Calculations on a surface Ru atom (bonded to 9 Ru, and to 2 C of the adsorbate; 0.1 Å below the adsorbate-free surface's top heavy atom; one of 3 alike) beside the adsorbed product of the step C5H5* → C5H4* + H* (earlier: Cp is adsorbed alone) on pristine Ru(0001) (coverage 0.99 per nm²) with r2SCAN on r2SCAN+rVV10 geometries (remark: the product may have lower forms) yield an atoms-in-molecules (AIM) charge on Ru in the ground state of 0.14 e, a QTAIM charge of Ru in the presence of the core hole, including the hole's charge of -0.19 e and a spread of the Ru 3d5/2 initial-state shifts across like atoms (highest minus lowest) of 0.13 eV.